[LDA+U] IrCuS₂ (#11) (remark: doubtful): direction-averaged hole mass m_h (harmonic mean) = 0.716 m0
[rMS-RPBEl] CdMg₂CaTe₄ (#139): direction-averaged hole mass m_h (harmonic mean) = 0.417 m0
[PBEsol+D3(BJ)] Sn₂ZnBeAs₄ (#82): direction-averaged hole mass m_h (harmonic mean) = 0.074 m0
[vdW-DF-cx] Ge2SnClF7 (Cm) (remark: doubtful): direction-averaged hole mass m_h (harmonic mean) = 3.342 m0
[r2SCAN+D3(BJ)-ATM] Ga₂Zn₃MgP₂N₈ (#1): direction-averaged hole mass m_h (harmonic mean) = 1.060 m0, highest zone-center phonon frequency of the computed cell = 933.4 cm-1, mixing energy relative to Mg₂GaPN₄ and Zn₂GaPN₄ in the Pmn21 structure = -2.054 meV per atom
[DFT-r2SCAN] GaBiTeO₆ (#149): direction-averaged hole mass m_h (harmonic mean) = 0.616 m0
[OFR2] VMoReSe₅Te (#8): direction-averaged hole mass m_h (harmonic mean) = 1.805 m0
[mBEEF] Al₄PbBaS₈ (#89): direction-averaged hole mass m_h (harmonic mean) = 1.951 m0